Computed values

* orthorhombic NbNBr (Pmn21): SevenNet-0 (machine-learned potential) lowest optical phonon at the zone centre (negative if imaginary) 41.11 cm⁻¹
* tetragonal SrPbTi2O6 (I4mm): MACE-MPA-0 (machine-learned potential) lowest optical phonon at the zone centre (negative if imaginary) 39.18 cm⁻¹
* orthorhombic InGa2As3 (Imm2), +1.5% [001] uniaxial strain: SevenNet-0 (machine-learned potential) lowest optical phonon at the zone centre (negative if imaginary) 63.69 cm⁻¹
* trigonal Ga5Al3S8 (P3m1): PET-OMat-S+D3(BJ) (machine-learned potential) lowest optical phonon at the zone centre (negative if imaginary) 17.52 cm⁻¹
* cubic Li3Bi (Fm-3m), -2.25% [111] uniaxial strain: DFT-r2SCAN lowest optical phonon at the zone centre (negative if imaginary) 156.6 cm⁻¹
* CaTe (P63/mmc): DFT-PBEsol lowest optical phonon at the zone centre (negative if imaginary) 55.08 cm⁻¹, mean electronic relative permittivity 5.123, long-wavelength refractive index (mean over directions) 2.263, birefringence (extraordinary less ordinary index) 0.275
* CoZrP2 (P4/nmm), +3% uniaxial strain along [001]: DFT-r2SCAN lowest optical phonon at the zone centre (negative if imaginary) 92.75 cm⁻¹
* rhombohedral InBPSb (R3m), under an applied pressure of 1.5 GPa: DFT-PBEsol lowest optical phonon at the zone centre (negative if imaginary) 60.64 cm⁻¹